r2SCAN ΔSCF on r2SCAN+rVV10 geometries predicts that a Hf atom (bonded to 4 Cl, and to 2 O of the surface) of intact adsorbed HfCl4 on hydroxylated hexagonal La2O3(0001), with 10.0 OH per nm² (coverage 0.83 per nm²) (remark: not checked against measurements; one of several forms of this termination; the surface is metastable, as it has a lower form; a bond of the surface opens; less sure for a transition metal in a compound) has an initial-state part of BE(Hf 4f7/2) − BE(4f7/2 of Hf bonded to 4 Cl in HfCl4 gas) of -2.77 eV.